Computed values

According to rev-vdW-DF2, AgGe2Hf (P4/nmm) (remark: doubtful: it includes the strain energy of another functional's geometry) has a formation enthalpy of -0.33 eV per atom. At the MS0 level, a (11-20)-oriented CuInSn surface (R-3m) (8.9 Å film) shows a calculated bandgap of 0.00 eV. According to r2SCAN+rVV10, Ir substituting for Ga in Heusler Co2MnGa (Fm-3m) (1 in 8) has a ΔE_sub of 0.45 eV. At the LDA level, V2W2B3C (Cm) (remark: doubtful: it includes the strain energy of another functional's geometry) shows a ΔE_mix vs. Amm2 VWB2 and Amm2 VWC2 of 110.1 meV/atom. According to HSE06, the point defect V_As^{0} (site 2 of 5) in As5Ga6Sb (Pm) (48-atom cell, from the pure elements) (remark: doubtful: it includes the strain energy of another functional's geometry) has a formation energy E_f of 3.76 eV. According to PBEsol, Mn3Si4 (I4/mmm) has a C33 of 426.4 GPa, a C44 of 80.23 GPa, a largest local magnetic moment (spin contribution) of 0.000 μ_B, a ν_VRH of 0.297, an aggregate compressional wave velocity V_P of 7.829 km/s and a polycrystalline transverse sound velocity of 4.210 km/s. At the WC level, a (110)-oriented CdPb2SeTe2 surface (C2/m) (12.5 Å film) shows a calculated lowest direct bandgap of 1.012 eV. At the PBEsol level, the point defect Co_Pd in AgBaPdSn2 (Cmme) (1 in 6) shows an electronic density of states near the Fermi level (within about 0.4 eV) of 0.546 states/eV per atom. At the PBEsol level, Hf4NO (P21/c) shows an electronic density of states near the Fermi level (within about 0.4 eV) of 0.464 states/eV per atom, an arithmetic mean of the Voigt and Reuss shear moduli of 116.5 GPa, an E_VRH of 289.8 GPa, a ν_VRH of 0.244, an aggregate compressional wave velocity V_P of 5.000 km/s and a polycrystalline transverse sound velocity of 2.909 km/s. According to rVV10, Bi3InSSeTe4 (Cm) (remark: doubtful) has a reciprocal of the direction-averaged inverse hole effective mass of 0.335 m₀. According to AM05, Ta substituting for Bi in Bi2O2Te (I4/mmm) (1 in 10) has an electronic density of states near the Fermi level (within about 0.4 eV) of 0.242 states/eV per atom. According to r2SCAN+rVV10, Sn substituting for Ga in In3GaTeSe3 (R3m) (1 in 4) (remark: doubtful: the moment doesn't fit the electron count, so bands are partly filled on this k-mesh) has a total magnetic moment per cell of 0.703 μ_B and a largest local magnetic moment (spin contribution) of 0.129 μ_B. At the MS0 level, the point defect Sb_Mo (site 2 of 2) in Mo2S8TiW (Pmm2) (1 in 4) (remark: doubtful: it includes the strain energy of another functional's geometry) shows a ΔE_sub of 3.83 eV. At the HSEsol level, GaHf5Sb3 (P63/mcm) shows an electronic density of states near the Fermi level (within about 0.4 eV) of 0.318 states/eV per atom. According to PBEsol, the point defect O_i^{0} in BaLa2Mg3 (P4/mmm) (24-atom cell, from the pure elements) has a formation energy E_f of -5.07 eV. At the SCAN+rVV10 level, the point defect V_Zn^{0} (site 3 of 3) in Cd2Mg3O8Zn3 (Cm) (32-atom cell, from the pure elements) (remark: doubtful: it includes the strain energy of another functional's geometry) shows a formation energy E_f of 6.23 eV.